Simulation summary

- Ta2N (space group P-31m): GGA-PBEsol density of states within about 0.2 eV of the Fermi energy 0.334 states/eV per atom